Simulation summary

Calculations on cyclo[CCHCHCHCHCH] adsorbed on silicon-terminated C54-TiSi2(111) with r2SCAN+rVV10//rev-vdW-DF2 (remark: the same calculation in rev-vdW-DF2 missed its lab check) yield a formation energy w.r.t. CH4(g) + H2(g) of 7.03 eV.
Calculations on a Si atom (in H2ISi; bonded to 2 H and I, and to O of the surface) of the adsorbed product of the step O-H* + SiH2I2 → O-SiH2I* + HI on (101) face of alpha-cristobalite SiO2 carrying 4.9 hydroxyls per square nanometre as single silanols (θ = 0.61 nm⁻²) with PBEsol ΔSCF on r2SCAN+rVV10 geometries (remark: not checked against measurements; the product may have lower forms) yield a Si 2p3/2 core-level shift (CLS) referenced to Si with 2 H and 2 I neighbors in the free SiH2I2 molecule of -0.24 eV.
Calculations on the dissociative attachment of a free electron to IrH2F (gas phase, products IrHF⁻ and H) with r2SCAN-D4//ωB97X-D3(BJ) (remark: not checked against measurements) yield a thermodynamic threshold (T = 0 K) of 0.63 eV.
Calculations on a single gas-phase pair of neutral Sc and Nb atoms (b = 0 trajectory on the lowest electronic state found, as a function of relative translational energy) with scalar-relativistic PBE0 (remark: not checked against measurements) yield a r_min(E = 1000 eV) of 0.572 Å and a r_min(E = 3000 eV) of 0.3923 Å.